Calculated properties

## ordered Cd0.5Zn0.5S in No. 122, (110) surface
r2SCAN+rVV10 results
specific surface energy: 0.63 J m⁻²

## titanium(II) chloride (TiCl2) in No. 164
optB86b-vdW results
theoretical band gap: 0.00 eV